## gallium(III) nitride, phosphorus-on-nitrogen substitution paired with a nitrogen self-interstitial (P_N–Nᵢ), charge 0, spin 1/2, about Cs symmetry, nucleus: Ga with 3 N at 1.92 to 1.97 Å and 1 P at 2.18 Å, 2.18 Å from the atom with the most spin
DD-PBE0 on HSE06 geometries results
quadrupole coupling eQVzz/h of ⁶⁹Ga: 17.4 MHz
net spin on the atom (in its Voronoi cell): 0.014 electrons

## monoclinic gallia, germanium-on-gallium substitution paired with an oxygen self-interstitial (Ge_Ga–Oᵢ), charge 0, spin 1/2, on the Ga site with 4 O at a mean 1.84 Å, about C1 symmetry, nucleus: Ga with 5 O at 1.86 to 1.99 Å, 1.99 Å from the atom with the most spin
r²SCAN on HSE06 geometries results
remark: this charge is never the stable one
quadrupole coupling eQVzz/h of ⁶⁹Ga: 30.1 MHz
net spin on the atom (in its Voronoi cell): -0.002 electrons